According to GGA-PBEsol, Nb2GaC MAX phase (P63/mmc) (+1.5% biaxial strain in the (0001) plane, other dimensions held) has a minimum optical phonon frequency ω_min at the Γ point (imaginary modes negative) of 79.84 cm-1.
According to GGA-PBEsol, SrZn2GaGe (No. 107) has a minimum optical phonon frequency ω_min at the Γ point (imaginary modes negative) of 63.41 cm-1, a phonon contribution to the basal-plane electrical resistivity at 300 K of 14.49 μΩ·cm, a phonon resistivity ρph parallel to c at T = 300 K of 28.56 μΩ·cm, an electron-phonon coupling constant λ of 0.394 and a mean free path le of conduction electrons at 300 K of 11.57 nm.
At the HSE level, Ca3Al2As4 (No. 15) (+2.4% (010) biaxial strain) shows a minimum optical phonon frequency ω_min at the Γ point (imaginary modes negative) of 51.65 cm-1.
At the HSE level, Ca3GaO (No. 221) ((001)-plane biaxial strain: +1.6%, cell clamped out of plane) (remark: doubtful) shows a minimum optical phonon frequency ω_min at the Γ point (imaginary modes negative) of 103.7 cm-1.
According to CHGNet 0.3.0 (machine-learned potential), Au2AgZn (No. 225) (at p = 16 GPa) has a minimum optical phonon frequency ω_min at the Γ point (imaginary modes negative) of 90.73 cm-1.
At the MEAM (force field) level, Cu3Au-type MnNi3 (uniaxial strain ∥ [110]: +1%) shows a minimum optical phonon frequency ω_min at the Γ point (imaginary modes negative) of 207.4 cm-1.
At the Tersoff (force field) level, zinc-blende GaAs (F-43m) (+3.6% uniaxial strain along [111], other dimensions held) shows a minimum optical phonon frequency ω_min at the Γ point (imaginary modes negative) of 330.0 cm-1.
At the MACE-MPA-0 (machine-learned potential) level, RuAl2 (No. 70) (uniaxial strain ∥ [010]: -1.5%) shows a minimum optical phonon frequency ω_min at the Γ point (imaginary modes negative) of 129.8 cm-1.
At the GGA-PBEsol level, NbSi3CGe3 (No. 25) shows a minimum optical phonon frequency ω_min at the Γ point (imaginary modes negative) of -76.02 cm-1.
At the GGA-PBEsol level, Fe2Co3Ni (No. 99) shows a minimum optical phonon frequency ω_min at the Γ point (imaginary modes negative) of 101.6 cm-1.
At the HSE level, BaPdSiGe2 (No. 107) (+1% (100) biaxial strain) shows a minimum optical phonon frequency ω_min at the Γ point (imaginary modes negative) of 106.3 cm-1.
According to PET-OMat-S (machine-learned potential), SnSi8C (R3m) has a minimum optical phonon frequency ω_min at the Γ point (imaginary modes negative) of 37.43 cm-1.
At the MACE-MPA-0+D3(BJ) (machine-learned potential) level, BeBiO3 (No. 146) shows a minimum optical phonon frequency ω_min at the Γ point (imaginary modes negative) of 64.56 cm-1.
At the rev-vdW-DF2 level, 1T-HfSe2 (P-3m1) (-0.5% uniaxial strain along [11-20]) shows a minimum optical phonon frequency ω_min at the Γ point (imaginary modes negative) of 93.94 cm-1, an average κL at 300 K of 7.394 W m⁻¹ K⁻¹, a phonon thermal conductivity κph in the plane normal to c at 300 K of 9.999 W m⁻¹ K⁻¹, a c-axis lattice thermal conductivity at 300 K of 2.182 W m⁻¹ K⁻¹ and a direction-averaged lattice contribution to the thermal conductivity at 300 K with every element isotopically pure of 7.466 W m⁻¹ K⁻¹.
According to r²SCAN, Ag2GaBSe4 (No. 82) has a minimum optical phonon frequency ω_min at the Γ point (imaginary modes negative) of 22.05 cm-1, an average κL at 300 K of 0.795 W m⁻¹ K⁻¹, a c-axis lattice thermal conductivity at 300 K of 0.662 W m⁻¹ K⁻¹ and a direction-averaged lattice contribution to the thermal conductivity at 300 K with every element isotopically pure of 0.800 W m⁻¹ K⁻¹.
At the GGA-PBEsol level, L12 TiAl3 (No. 221) shows a minimum optical phonon frequency ω_min at the Γ point (imaginary modes negative) of 262.5 cm-1, an electron-phonon coupling constant λ of 0.331 and a mean free path le of conduction electrons at 300 K of 9.031 nm.
At the r²SCAN level, ZrIn3 (No. 139) shows a minimum optical phonon frequency ω_min at the Γ point (imaginary modes negative) of 77.44 cm-1.
At the PET-MAD-S 1.6 (machine-learned potential) level, MgSc3Ir2 (No. 123) shows a minimum optical phonon frequency ω_min at the Γ point (imaginary modes negative) of 64.69 cm-1.
According to r²SCAN, Ca3MgPAsI2 (Pm) has a minimum optical phonon frequency ω_min at the Γ point (imaginary modes negative) of 53.02 cm-1, a one-third of the trace of the high-frequency dielectric tensor of 5.555 and a n∞ (orientational average) of 2.357.
According to r²SCAN, YNbN2 (No. 194) ((0001)-plane biaxial strain: +4.5%, cell clamped out of plane) has a minimum optical phonon frequency ω_min at the Γ point (imaginary modes negative) of 98.96 cm-1.
At the r²SCAN level, ScAlN2 (I41/amd) (-3% biaxial strain in the (110) plane) shows a minimum optical phonon frequency ω_min at the Γ point (imaginary modes negative) of 72.41 cm-1.
At the HSEsol level, In2PdNi (No. 123) (sheared by +6.75% between the [001] and [100] axes) shows a minimum optical phonon frequency ω_min at the Γ point (imaginary modes negative) of 54.87 cm-1.
According to PET-OMAD-S (machine-learned potential), SrPdCuGe2 (No. 119) (at p = 4 GPa) has a minimum optical phonon frequency ω_min at the Γ point (imaginary modes negative) of 63.77 cm-1.
At the GGA-PBEsol level, IrSb (P63/mmc) (+2.4% uniaxial strain along [1-100]) shows a minimum optical phonon frequency ω_min at the Γ point (imaginary modes negative) of 32.41 cm-1.